Calculated properties

a single W adatom on Ta(110) with Ti in a quarter of its top layer was studied in PBEsol (remark: the added element's arrangement is assumed), where its d_TS(ad–Ta), shortest, lowest-barrier hop equals 2.41 Å, its elevation above the unadsorbed surface's outermost atom at the activated state of the easiest hop equals 1.79 Å, its atoms-in-molecules (AIM) charge at the saddle point of the minimum-barrier hop equals -0.56 e and its absolute Hirshfeld spin moment of the adatom at the saddle point of the easiest hop equals 0.00 Bohr magnetons.